Relaxed structures from a DFT study of these cases:
- an O vacancy with added NH near the interface of monoclinic HfO2(001) on amorphous SiO2
- an O vacancy near the interface of monoclinic HfO2(001) on amorphous SiO2

They can include metastable forms and reference structures, such as a clean host or a free molecule. Learned potentials proposed many of the starting structures, and made any amorphous part.

A periodic cell (HHf50NO177Si39, charge +4), relaxed in r2SCAN:
268
Lattice="11.4649 0 0 0.1224 11.5557 0 0 0 26.6217" pbc="T T T"
O 0.555 4.073 0.047
O 10.522 1.807 0.095
O 2.889 8.63 0.124
O 7.953 8.808 0.112
O 3.487 11.311 0.094
O 1.165 6.742 0.17
O 6.154 4.116 0.262
O 2.81 2.268 0.535
O 9.663 5.261 0.538
O 0.586 9.307 0.488
O 7.457 0.248 0.631
Hf 5.654 11.374 0.72
O 5.408 6.931 0.824
Hf 9.998 8.984 0.987
Hf 3.48 6.765 1.071
Hf 0.801 2.212 1.211
Hf 7.773 4.467 1.216
Hf 9.175 0.761 1.4
Hf 4.716 3.162 1.406
Hf 0.132 5.549 1.583
Hf 2.419 10.092 1.568
Hf 6.827 7.946 1.664
O 1.204 0.291 1.78
O 8.299 2.649 1.761
O 3.605 4.848 1.76
O 5.863 9.684 1.882
O 10.66 7.335 2.004
O 5.489 1.409 2.364
O 7.764 6.13 2.445
O 10.152 10.656 2.405
O 0.929 3.751 2.545
O 3.307 8.339 2.595
O 10.817 1.724 2.723
O 8.615 8.638 2.713
O 6.308 3.994 2.794
O 1.733 6.271 2.777
O 3.892 10.945 2.771
O 10.357 5.098 3.231
O 8.169 0.538 3.281
O 3.581 2.828 3.266
O 1.273 9.716 3.299
O 5.924 7.561 3.504
Hf 7.15 2.261 3.677
Hf 2.628 4.587 3.705
Hf 9.508 6.949 3.708
Hf 0.345 11.536 3.661
Hf 4.859 9.321 3.76
Hf 3.984 1.017 4.049
Hf 10.874 3.321 4.148
Hf 8.682 10.275 4.096
Hf 6.337 5.652 4.158
Hf 1.784 7.907 4.158
O 1.952 0.762 4.412
O 6.667 10.024 4.449
O 8.863 3.03 4.473
O 4.334 5.389 4.451
O 11.243 7.543 4.567
O 5.882 1.286 5.038
O 1.325 3.594 5.106
O 8.236 5.905 5.103
O 10.57 10.517 5.059
O 3.669 8.221 5.177
O 11.158 1.444 5.323
O 6.606 3.755 5.365
O 2.07 6.039 5.401
O 8.955 8.363 5.362
O 4.377 10.685 5.367
O 3.612 1.976 5.95
O 8.298 11.266 5.931
O 10.508 4.354 5.957
O 1.394 8.893 6.004
O 5.974 6.545 6.058
Hf 1.603 1.7 6.287
Hf 8.487 4.042 6.325
Hf 10.855 8.598 6.345
Hf 6.298 10.942 6.296
Hf 3.951 6.334 6.355
Hf 9.92 0.404 6.701
Hf 5.344 2.723 6.707
Hf 0.775 5.029 6.772
Hf 7.711 7.33 6.774
Hf 3.141 9.624 6.777
O 2.104 11.371 7.032
O 8.979 2.224 7.111
O 4.346 4.491 7.11
O 6.702 9.091 7.09
O 11.323 6.822 7.233
O 6.232 1.022 7.66
O 1.67 3.329 7.713
O 10.906 10.256 7.668
O 8.582 5.639 7.758
O 4.016 7.907 7.788
O 0.108 1.28 7.94
O 4.793 10.498 7.946
O 7.024 3.618 7.977
O 2.448 5.897 8.036
O 9.366 8.186 8.013
O 8.858 0.093 8.512
O 4.357 2.436 8.58
O 11.183 4.694 8.646
O 6.685 7.035 8.707
O 2.113 9.295 8.72
Hf 7.927 1.874 8.891
Hf 3.333 4.151 8.941
Hf 5.686 8.794 8.943
Hf 1.099 11.097 8.879
Hf 10.239 6.496 9.051
Hf 4.731 0.578 9.281
Hf 9.399 9.837 9.317
Hf 0.162 2.859 9.364
Hf 7.117 5.19 9.411
Hf 2.49 7.43 9.416
O 2.717 0.337 9.577
O 7.415 9.595 9.673
O 5.072 4.918 9.844
O 9.64 2.441 9.879
O 0.502 7.152 9.953
O 11.296 10.062 10.245
O 6.619 0.851 10.261
O 2.063 3.089 10.29
O 8.969 5.397 10.382
O 0.473 0.955 10.526
O 7.331 3.306 10.527
O 4.378 7.756 10.457
O 5.195 10.227 10.517
O 2.768 5.564 10.637
O 9.586 7.963 10.705
O 4.341 1.513 11.132
O 9.008 10.998 11.102
O 11.29 3.782 11.3
Hf 2.343 1.127 11.499
O 6.698 6.075 11.532
O 2.101 8.458 11.534
Hf 9.216 3.645 11.604
Hf 4.716 5.879 11.624
Hf 7.115 10.539 11.558
Hf 11.342 8.38 11.69
Hf 6.148 2.218 11.799
Hf 10.628 0.059 11.851
Hf 1.624 4.436 11.965
Hf 4.107 9.432 12.01
O 2.89 10.879 12.072
O 7.393 8.764 12.292
Hf 8.325 7.053 12.37
O 4.934 3.834 12.485
O 1.652 7.428 12.499
O 10.912 9.924 12.772
O 7.26 0.73 12.881
O 2.529 2.806 12.879
N 9.753 1.772 12.951
O 7.58 3.136 13.049
O 0.776 0.641 13.14
O 9.432 4.999 13.058
O 4.182 7.693 13.143
O 5.484 10.566 13.09
O 3.189 5.464 13.191
O 10.421 7.226 13.164
O 0.622 5.263 13.438
H 10.526 2.046 13.554
Si 3.989 3.039 13.583
O 4.783 1.574 13.667
Si 8.23 1.794 13.733
Si 2.843 6.954 13.682
Si 10.62 5.736 13.89
Si 5.074 0.048 14.319
O 8.017 6.969 14.33
O 1.598 9.821 14.28
Si 0.869 11.296 14.489
O 3.849 3.59 15.042
O 2.268 7.403 15.103
O 3.946 10.97 15.069
O 10.826 11.084 15.095
O 8.141 1.786 15.347
O 6.184 0.232 15.441
O 10.523 5.421 15.468
O 8.958 9.152 15.473
Si 1.582 8.819 15.574
O 1.588 0.445 15.697
Si 8.218 7.714 15.746
O 11.494 8.669 15.95
Si 10.328 9.815 16
Si 6.853 1.424 16.314
Si 2.936 11.126 16.327
O 5.899 2.733 16.448
O 6.783 7.931 16.421
Si 4.537 3.619 16.507
O 2.426 9.618 16.71
O 4.762 5.188 16.783
O 9.06 6.902 16.885
Si 10.299 5.876 17.025
O 3.485 0.356 17.545
O 3.438 3.008 17.503
O 0.176 6.612 17.539
O 10.147 10.334 17.497
O 4.571 7.746 17.628
O 7.172 0.834 17.774
Si 6.07 8.369 17.793
Si 4.2 6.191 17.935
O 6.274 9.961 17.872
O 2.623 6.022 18.105
O 10.037 4.71 18.152
Si 3.068 1.704 18.372
O 1.494 1.627 18.683
Si 1.209 6.398 18.762
Si 6.997 11.111 18.761
Si 10.017 10.588 19.081
O 6.644 7.755 19.191
O 4.969 5.722 19.274
O 10.701 0.376 19.443
O 8.427 10.685 19.404
Si 10.711 4.402 19.637
O 1.344 7.753 19.61
O 3.976 1.772 19.688
O 0.65 5.208 19.695
Si 0.355 1.47 19.828
O 11.014 2.852 19.915
O 10.731 9.384 19.901
O 5.912 11.393 19.919
Si 6.141 6.492 20.07
O 7.383 5.514 20.326
Si 0.718 8.939 20.48
O 1.786 10.169 20.451
Si 4.784 0.82 20.707
O 9.793 4.877 20.885
O 1.123 1.034 21.212
Si 8.338 5.028 21.532
O 5.474 6.868 21.514
O 3.628 0.046 21.572
O 5.798 1.734 21.555
Si 2.152 11.279 21.588
O 5.204 4.227 21.996
O 0.544 8.488 22.035
O 7.745 3.609 22.112
Si 6.245 3.037 22.365
Si 5.038 5.732 22.577
O 8.321 6.166 22.721
O 1.674 10.643 23.03
O 3.557 5.88 23.162
Si 0.753 9.33 23.392
O 6.093 2.549 23.922
O 6 5.821 23.882
Si 7.403 6.572 24
O 10.78 9.744 24.003
O 10.165 0.66 24.324
O 1.702 4.686 24.349
O 7.127 8.141 24.269
O 11.26 2.958 24.406
O 8.283 10.4 24.499
O 3.586 1.441 24.609
Si 3.205 5.175 24.571
O 1.389 8.411 24.57
O 10.7 5.471 24.755
Si 9.815 10.739 24.791
Si 4.85 2.463 24.913
O 4.126 3.905 24.995
Si 0.331 4.336 25.052
Si 11.122 1.582 25.189
Si 7.292 9.387 25.29
O 8.127 5.999 25.354
O 1.161 1.056 25.675
O 5.976 10.193 25.745
O 3.357 6.198 25.789
Si 9.681 6.173 25.78
Si 2.79 1.081 25.976
O 10.138 7.686 26.017
Si 1.408 8.233 26.159
O 5.26 1.837 26.387
O 9.94 10.751 26.434

A periodic cell (HHf50NO177Si39, charge +2), relaxed in r2SCAN:
268
Lattice="11.4649 0 0 0.1224 11.5557 0 0 0 26.6217" pbc="T T T"
O 0.531 4.084 0.04
O 10.489 1.837 0.09
O 2.879 8.645 0.09
O 7.937 8.841 0.109
O 3.451 11.322 0.081
O 1.174 6.737 0.192
O 6.14 4.151 0.279
O 2.78 2.291 0.51
O 9.649 5.288 0.536
O 0.582 9.315 0.493
O 7.442 0.265 0.619
Hf 5.658 11.401 0.688
O 5.44 6.989 0.768
Hf 3.521 6.782 0.975
Hf 9.992 9.012 0.968
Hf 0.777 2.236 1.203
Hf 7.754 4.493 1.219
Hf 9.134 0.784 1.387
Hf 4.712 3.187 1.379
Hf 2.405 10.104 1.539
Hf 0.13 5.578 1.572
O 3.605 4.889 1.744
Hf 6.824 7.979 1.663
O 1.187 0.314 1.765
O 8.298 2.685 1.785
O 5.86 9.72 1.882
O 10.64 7.356 1.998
O 5.476 1.446 2.36
O 10.133 10.688 2.394
O 0.916 3.774 2.534
O 7.754 6.16 2.452
O 3.296 8.359 2.563
O 10.81 1.75 2.726
O 8.613 8.666 2.715
O 6.297 4.025 2.807
O 1.696 6.281 2.797
O 3.87 10.971 2.758
O 3.552 2.854 3.231
O 10.339 5.12 3.231
O 8.146 0.56 3.276
O 1.253 9.739 3.266
O 5.899 7.581 3.491
Hf 0.216 0.004 3.64
Hf 7.146 2.294 3.67
Hf 2.625 4.619 3.684
Hf 9.501 6.971 3.701
Hf 4.846 9.35 3.734
Hf 3.981 1.052 4.018
Hf 10.866 3.353 4.14
Hf 1.777 7.935 4.116
Hf 8.675 10.302 4.083
Hf 6.327 5.687 4.158
O 1.944 0.791 4.398
O 8.86 3.041 4.492
O 4.328 5.399 4.462
O 6.662 10.033 4.452
O 11.234 7.562 4.556
O 5.876 1.314 5.033
O 10.554 10.551 5.038
O 1.317 3.635 5.094
O 8.229 5.927 5.112
O 3.656 8.248 5.151
O 11.155 1.47 5.327
O 4.378 10.726 5.338
O 6.607 3.782 5.377
O 2.066 6.078 5.401
O 8.954 8.387 5.37
O 3.606 2.044 5.904
O 1.373 8.97 5.921
O 8.289 11.301 5.926
O 10.506 4.379 5.957
O 5.966 6.594 6.048
Hf 1.602 1.743 6.265
Hf 8.49 4.059 6.33
Hf 10.859 8.623 6.328
Hf 6.291 10.961 6.283
Hf 3.937 6.367 6.352
Hf 9.912 0.422 6.689
Hf 5.334 2.744 6.697
Hf 3.118 9.659 6.725
Hf 0.782 5.067 6.767
Hf 7.708 7.347 6.776
O 2.136 11.447 7.029
O 8.976 2.24 7.13
O 4.382 4.535 7.122
O 6.726 9.125 7.101
O 11.317 6.853 7.224
O 10.887 10.287 7.633
O 6.232 1.051 7.662
O 1.668 3.359 7.709
O 8.587 5.653 7.77
O 4.014 7.963 7.759
O 0.107 1.308 7.943
O 4.793 10.527 7.925
O 7.027 3.63 7.996
O 2.461 5.928 8.026
O 9.359 8.194 8.034
O 8.841 0.093 8.527
O 4.298 2.434 8.539
O 2.027 9.312 8.512
O 11.161 4.705 8.623
O 6.677 7.035 8.689
Hf 7.92 1.88 8.895
Hf 3.357 4.216 8.929
Hf 5.673 8.806 8.932
Hf 1.094 11.119 8.854
Hf 10.236 6.512 9.055
Hf 4.729 0.595 9.268
Hf 0.172 2.896 9.347
Hf 9.38 9.835 9.331
Hf 7.123 5.205 9.42
Hf 2.506 7.564 9.421
O 2.724 0.267 9.648
O 7.393 9.539 9.734
O 9.657 2.473 9.864
O 5.114 4.904 9.861
O 0.54 7.098 9.897
O 11.272 10.095 10.176
O 6.605 0.835 10.268
O 2.037 3.203 10.299
O 8.969 5.398 10.419
O 4.429 7.737 10.393
O 0.479 0.993 10.536
O 5.124 10.233 10.515
O 7.345 3.295 10.551
O 2.85 5.595 10.609
O 9.692 7.909 10.747
O 4.329 1.615 11.072
O 2.104 8.816 11.123
O 8.976 10.935 11.133
O 11.285 3.935 11.295
Hf 2.339 1.236 11.478
O 6.723 6.131 11.545
Hf 9.232 3.625 11.593
Hf 4.734 5.933 11.62
Hf 7.056 10.464 11.599
Hf 0.12 8.226 11.685
Hf 6.145 2.196 11.803
Hf 10.776 11.469 11.797
Hf 1.617 4.602 11.924
Hf 3.83 9.484 11.899
Hf 8.404 7.052 12.362
O 7.508 8.763 12.394
O 2.921 11.151 12.361
O 5.011 3.858 12.494
O 1.434 6.783 12.538
O 11.019 9.789 12.714
N 9.68 1.619 12.772
O 2.524 2.91 12.834
O 7.258 0.663 12.894
O 3.971 7.726 12.994
O 7.613 3.059 13.073
O 9.386 4.874 13.147
O 5.425 10.556 13.066
O 0.597 0.709 13.196
O 10.51 7.038 13.193
O 3.273 5.385 13.267
Si 3.99 3.111 13.547
O 4.779 1.609 13.611
Si 2.691 6.879 13.57
Si 8.247 1.707 13.742
O 0.493 4.755 13.801
Si 10.502 5.623 14.024
Si 5.006 0.06 14.261
O 1.554 9.851 14.281
O 8.149 6.899 14.366
Si 0.772 11.3 14.513
H 0.724 4.227 14.575
O 2.224 7.403 15.029
O 3.806 3.498 15.063
O 10.73 11.036 15.077
O 3.883 11.052 15.073
O 6.13 0.238 15.39
O 8.165 1.707 15.353
Si 1.558 8.803 15.537
O 10.437 5.355 15.612
O 8.908 9.133 15.552
O 1.486 0.427 15.739
Si 8.213 7.668 15.774
O 11.472 8.643 15.945
Si 10.298 9.781 16.029
Si 6.834 1.378 16.288
Si 2.872 11.123 16.323
O 5.92 2.72 16.437
O 6.74 7.823 16.389
Si 4.536 3.576 16.501
O 2.41 9.592 16.68
O 4.729 5.153 16.756
O 9.036 6.923 16.986
Si 10.25 5.881 17.153
O 3.457 2.972 17.526
O 10.195 10.332 17.521
O 3.408 0.32 17.572
O 0.162 6.59 17.604
O 7.145 0.779 17.746
O 4.559 7.704 17.653
Si 6.074 8.302 17.774
Si 4.198 6.142 17.935
O 6.317 9.889 17.851
O 2.619 5.98 18.137
O 10.003 4.718 18.281
Si 3.051 1.68 18.398
O 1.477 1.667 18.719
Si 6.997 11.057 18.745
Si 1.218 6.383 18.811
Si 10.036 10.582 19.1
O 5.004 5.642 19.241
O 6.664 7.682 19.164
O 8.437 10.675 19.398
O 10.705 0.375 19.483
O 1.37 7.744 19.642
O 3.976 1.729 19.7
Si 10.719 4.397 19.742
O 0.663 5.198 19.758
Si 0.359 1.464 19.882
O 10.744 9.371 19.914
O 5.899 11.336 19.892
O 11.013 2.844 20.004
Si 6.161 6.425 20.051
O 7.412 5.463 20.336
Si 0.731 8.936 20.5
O 1.802 10.164 20.467
Si 4.807 0.781 20.706
O 9.819 4.879 20.995
O 1.157 1.025 21.243
O 5.85 1.706 21.509
O 5.473 6.819 21.477
O 3.659 0.019 21.593
Si 8.336 5.018 21.586
Si 2.179 11.263 21.614
O 5.22 4.191 21.977
O 0.547 8.486 22.05
O 7.752 3.594 22.158
Si 6.25 3 22.366
Si 5.03 5.697 22.557
O 8.29 6.184 22.736
O 1.696 10.621 23.047
O 3.538 5.833 23.101
Si 0.741 9.33 23.41
O 6.058 2.487 23.903
O 5.978 5.817 23.868
Si 7.369 6.589 24.02
O 10.769 9.784 23.978
O 10.126 0.688 24.318
O 1.689 4.701 24.35
O 7.089 8.154 24.275
O 11.238 2.977 24.398
Si 3.204 5.177 24.548
O 8.267 10.406 24.492
O 3.535 1.431 24.584
O 1.345 8.391 24.581
O 10.678 5.486 24.75
Si 9.796 10.758 24.794
Si 4.807 2.438 24.894
O 4.118 3.891 24.945
Si 0.316 4.356 25.048
Si 11.088 1.605 25.187
Si 7.265 9.409 25.292
O 8.109 6.016 25.358
O 1.123 1.067 25.666
O 3.424 6.22 25.719
O 5.939 10.204 25.726
Si 9.668 6.201 25.781
Si 2.756 1.091 25.965
O 10.128 7.711 26.007
Si 1.384 8.222 26.175
O 5.218 1.833 26.369
O 9.948 10.771 26.423

A periodic cell (HHf50NO177Si39), relaxed in r2SCAN:
268
Lattice="11.4649 0 0 0.1224 11.5557 0 0 0 26.6217" pbc="T T T"
O 0.53 4.087 0.049
O 10.486 1.843 0.101
O 2.878 8.649 0.088
O 7.935 8.848 0.115
O 3.444 11.325 0.086
O 1.17 6.736 0.199
O 6.145 4.169 0.297
O 2.773 2.301 0.508
O 9.645 5.301 0.535
O 0.585 9.316 0.511
O 7.447 0.258 0.625
Hf 5.672 11.412 0.693
O 5.458 7.019 0.755
Hf 3.547 6.788 0.948
Hf 9.992 9.024 0.978
Hf 0.775 2.241 1.22
Hf 7.753 4.5 1.238
Hf 9.12 0.794 1.402
Hf 4.723 3.2 1.383
Hf 2.406 10.105 1.549
Hf 0.134 5.591 1.584
O 3.608 4.905 1.745
Hf 6.824 7.994 1.681
O 1.188 0.321 1.77
O 8.305 2.695 1.803
O 5.856 9.734 1.889
O 10.63 7.362 1.999
O 5.474 1.455 2.36
O 10.13 10.697 2.397
O 0.915 3.78 2.541
O 7.751 6.172 2.463
O 3.293 8.364 2.564
O 10.813 1.757 2.738
O 8.615 8.678 2.726
O 6.295 4.031 2.821
O 1.68 6.285 2.817
O 3.862 10.978 2.77
O 3.549 2.865 3.231
O 10.337 5.13 3.239
O 8.146 0.569 3.29
O 1.252 9.748 3.274
O 5.892 7.59 3.499
Hf 0.215 0.014 3.654
Hf 7.148 2.307 3.687
Hf 2.623 4.63 3.697
Hf 9.498 6.981 3.715
Hf 4.839 9.361 3.748
Hf 3.978 1.064 4.028
Hf 1.777 7.943 4.13
Hf 8.67 10.309 4.101
Hf 10.864 3.363 4.156
Hf 6.324 5.697 4.176
O 1.941 0.802 4.402
O 8.858 3.056 4.497
O 4.326 5.404 4.47
O 6.656 10.043 4.455
O 11.231 7.576 4.558
O 5.873 1.323 5.035
O 10.552 10.563 5.043
O 1.317 3.649 5.098
O 8.229 5.937 5.119
O 3.655 8.259 5.159
O 11.154 1.479 5.336
O 4.374 10.737 5.346
O 6.606 3.789 5.387
O 2.069 6.091 5.411
O 8.953 8.395 5.378
O 3.603 2.053 5.905
O 1.37 8.978 5.926
O 8.284 11.293 5.94
O 10.505 4.38 5.97
O 5.964 6.595 6.057
Hf 1.597 1.748 6.284
Hf 10.854 8.629 6.346
Hf 6.283 10.963 6.302
Hf 8.485 4.062 6.352
Hf 3.934 6.372 6.374
Hf 9.906 0.43 6.71
Hf 5.332 2.747 6.714
Hf 3.112 9.668 6.745
Hf 0.779 5.08 6.786
Hf 7.71 7.348 6.798
O 2.134 11.456 7.035
O 8.953 2.235 7.113
O 4.379 4.539 7.129
O 6.711 9.12 7.095
O 11.318 6.865 7.222
O 10.887 10.289 7.64
O 6.221 1.051 7.66
O 1.664 3.363 7.711
O 8.588 5.65 7.774
O 4.009 7.966 7.766
O 0.104 1.314 7.947
O 4.785 10.528 7.933
O 7.022 3.632 8.008
O 2.459 5.929 8.034
O 9.356 8.2 8.044
O 8.858 0.109 8.541
O 4.285 2.433 8.539
O 2.021 9.32 8.519
O 11.178 4.735 8.63
O 6.675 7.032 8.696
Hf 7.918 1.887 8.917
Hf 3.352 4.217 8.949
Hf 5.677 8.808 8.945
Hf 1.078 11.128 8.88
Hf 10.23 6.526 9.087
Hf 4.709 0.6 9.294
Hf 0.168 2.915 9.362
Hf 2.494 7.574 9.446
Hf 9.396 9.847 9.368
Hf 7.133 5.205 9.456
O 2.7 0.265 9.664
O 7.397 9.551 9.709
O 9.655 2.526 9.813
O 5.106 4.886 9.873
O 0.533 7.127 9.912
O 11.287 10.116 10.198
O 6.594 0.843 10.255
O 2.042 3.21 10.309
O 8.947 5.487 10.429
O 4.437 7.731 10.4
O 0.454 1.026 10.547
O 5.139 10.23 10.511
O 7.362 3.286 10.568
O 2.838 5.607 10.617
O 9.705 7.96 10.754
O 4.309 1.613 11.082
O 2.123 8.81 11.135
O 8.975 10.92 11.144
O 11.277 3.946 11.284
Hf 2.315 1.178 11.537
Hf 4.717 5.9 11.642
O 6.695 6.107 11.551
Hf 7.066 10.461 11.603
Hf 9.241 3.492 11.68
Hf 0.122 8.308 11.709
Hf 6.135 2.197 11.816
Hf 10.605 0.061 11.863
Hf 1.598 4.595 11.921
Hf 3.885 9.434 11.909
Hf 8.422 7.017 12.303
O 7.489 8.72 12.341
O 3.032 11.104 12.333
O 4.956 3.835 12.496
O 1.417 6.801 12.554
N 9.642 1.72 12.733
O 11.003 9.868 12.723
O 7.157 0.657 12.896
O 2.478 2.89 12.852
O 3.981 7.665 13.012
O 0.751 0.643 13.148
O 7.496 3.078 13.131
O 9.33 4.927 13.105
O 5.453 10.46 13.095
O 10.508 7.069 13.19
O 3.229 5.351 13.278
Si 3.952 3.066 13.544
O 4.706 1.554 13.62
Si 2.676 6.851 13.578
Si 8.242 1.709 13.653
O 0.445 4.761 13.781
Si 10.458 5.643 13.993
Si 5.016 0.008 14.242
O 1.595 9.777 14.258
O 8.173 6.92 14.351
Si 0.844 11.255 14.448
H 0.567 4.105 14.478
O 3.811 3.484 15.059
O 2.236 7.352 15.059
O 3.928 10.942 15.083
O 10.806 11.036 15.063
O 8.173 1.655 15.294
O 6.105 0.219 15.402
Si 1.569 8.759 15.534
O 10.401 5.353 15.588
O 8.924 9.166 15.552
O 1.543 0.379 15.7
Si 8.236 7.692 15.745
O 11.477 8.624 15.932
Si 10.334 9.796 16
Si 6.862 1.364 16.235
Si 2.902 11.067 16.307
O 5.948 2.71 16.425
O 6.763 7.833 16.377
Si 4.559 3.549 16.48
O 2.404 9.552 16.691
O 4.74 5.128 16.756
O 9.055 6.955 16.978
Si 10.247 5.887 17.122
O 3.481 2.941 17.511
O 10.243 10.339 17.504
O 3.418 0.277 17.568
O 0.175 6.57 17.579
O 4.575 7.684 17.637
O 7.17 0.772 17.711
Si 6.086 8.294 17.756
Si 4.208 6.124 17.92
O 6.31 9.882 17.851
O 2.63 5.973 18.14
O 9.998 4.73 18.266
Si 3.063 1.647 18.369
O 1.486 1.649 18.693
Si 7.012 11.062 18.711
Si 1.221 6.377 18.793
Si 10.052 10.579 19.075
O 5.006 5.632 19.236
O 6.67 7.672 19.153
O 8.451 10.663 19.365
O 10.709 0.373 19.488
O 1.364 7.737 19.632
O 3.97 1.709 19.687
Si 10.716 4.397 19.72
O 0.658 5.201 19.749
Si 0.373 1.459 19.86
O 10.75 9.37 19.908
O 5.929 11.349 19.876
O 11.028 2.843 19.974
Si 6.161 6.419 20.041
O 7.41 5.455 20.33
Si 0.735 8.932 20.495
O 1.81 10.156 20.457
Si 4.819 0.776 20.688
O 9.813 4.86 20.981
O 1.178 1.024 21.221
O 5.849 1.715 21.493
O 5.471 6.818 21.465
O 3.676 0.003 21.577
Si 8.334 5.015 21.582
Si 2.192 11.257 21.602
O 5.221 4.194 21.973
O 0.556 8.487 22.047
O 7.748 3.595 22.163
Si 6.244 2.998 22.368
Si 5.031 5.7 22.554
O 8.294 6.194 22.716
O 1.707 10.619 23.034
O 3.538 5.833 23.094
Si 0.741 9.336 23.412
O 6.048 2.468 23.894
O 5.992 5.826 23.851
O 10.765 9.807 23.948
Si 7.38 6.603 24.011
O 10.121 0.699 24.325
O 7.097 8.166 24.269
O 11.236 2.984 24.411
O 1.698 4.694 24.355
O 8.269 10.411 24.498
O 3.521 1.432 24.584
Si 3.212 5.183 24.553
O 1.332 8.404 24.592
O 10.692 5.497 24.756
Si 9.798 10.764 24.801
Si 4.798 2.432 24.898
O 4.131 3.893 24.922
Si 0.324 4.361 25.062
Si 11.085 1.61 25.202
O 8.127 6.023 25.334
Si 7.262 9.418 25.303
O 1.119 1.063 25.665
O 3.45 6.23 25.703
O 5.931 10.206 25.722
Si 9.678 6.215 25.785
Si 2.752 1.093 25.975
O 10.131 7.727 26.002
Si 1.377 8.221 26.192
O 5.21 1.835 26.368
O 9.97 10.769 26.419
